At the B3LYP-D4/C-PCM level, the first transition state in the aqueous cleavage of the Al-O bond of Al(OH)2(H2O)-OAl(OH)2(H2O) (a cluster model of Al2O3) by HO2⁻ (keeping its O-O bond) (3 further explicit waters, etchant at 1 mol/L, a path on which the metal first binds the new group; at this point: Al-O forms) shows a Al-O distance (bond to the leaving group) of 1.729 Å, a magnitude of the imaginary frequency of 73 cm-1, a Al-O distance (forming bond) of 2.485 Å and an angle between the forming bond and the bond to the leaving group of 87 degrees.

According to ωB97X-D3(BJ), gaseous InMe2(StBu) (name: (tert-butanethiolato)dimethylindium) has a Hirshfeld charge on the In atom of 0.54 e, a Hirshfeld charge on each methyl ligand of -0.17 e and a Hirshfeld charge on the tert-butanethiolato ligand of -0.20 e.

At the DFT (PBEsol) level, SrNb4O6 (P4/mmm, tetragonal) (r2SCAN structure) shows a ballistic conductance per area (across the (001) plane) of 0.0517 ×10¹⁵ S/m², a ballistic conductance per area (across the (100) plane) of 0.380 ×10¹⁵ S/m², a ballistic conductance per area (across the (110) plane) of 0.384 ×10¹⁵ S/m², a ballistic conductance per area (across the (101) plane) of 0.368 ×10¹⁵ S/m² and a ballistic conductance per area (across the (111) plane) of 0.379 ×10¹⁵ S/m².

At the r2SCAN ΔSCF on r2SCAN+rVV10 geometries level, an In atom (in C5H14InO; bonded to 2 C and O, and to O of the surface) of reacted InMe2(OiPr) (turned into C5H14InO (with H from the slab, on O)) on (101) face of alpha-cristobalite SiO2 carrying 4.9 hydroxyls per square nanometre as single silanols (coverage 0.61 per nm²) (remark: not checked against measurements; other products may be lower) shows a core-level In 3d5/2 binding-energy shift (relative to In bonded to O and 2 C in gaseous InMe2(OiPr)) of -0.26 eV, an initial-state part of the In 3d5/2 shift (relative to In bonded to O and 2 C in gaseous InMe2(OiPr)) of 0.33 eV and a final-state (screening) part of the In 3d5/2 shift (relative to In bonded to O and 2 C in gaseous InMe2(OiPr)) of -0.59 eV.

According to DD-r2SCAN, a vacancy of Ga next to a vacancy of N in wurtzite GaN (P63mc) (net spin 2 μB at charge +2 and 1 μB at charge +1) (remark: such values missed their lab check) has a vertical emission energy if radiative (electron capture at charge +2) of 1.96 eV, a vertical photoionization energy (electron release from charge +1) of 3.17 eV, a vertical emission energy if radiative (hole capture at charge +1) of 0.53 eV and a vertical photoionization energy (hole release from charge +2) of 1.73 eV.

According to PBE0-D3(BJ)//ωB97X-D3(BJ), the gas-phase dissociative ionization e⁻ + C2H5I → C2H5⁺ + I + 2 e⁻ (parent molecule: iodoethane) has a thermochemical threshold energy at 0 K of 10.49 eV.

According to HSE06 on r2SCAN geometries, an O atom (bonded to 1 In, 2 Ga and 1 Zn at 1.86 to 2.20 Å) in a-InGaZnO (In:Ga:Zn = 1:3:2) (defect-free, quenched sample 2) (remark: such values missed their lab check; a learned potential made the glass) has a quadrupole coupling C_Q of ¹⁷O of -3.32 MHz.

At the HSE06 on r2SCAN geometries level, InGaZnO4 (R3m) with Al on 11.1% of the Zn sites (1.4×10²¹ cm⁻³) (crystal with Ga and Zn in separate layers, periodic array of neutral dopants, at the undoped r2SCAN lattice, no spin-orbit coupling) (remark: this method missed its lab check) shows a Fermi level above the valence band edge of 4.301 eV, a rise of the absorption edge of 1.318 eV, an optical effective mass of the electrons of 0.446 m_e and a unscreened plasma energy of 2.05 eV.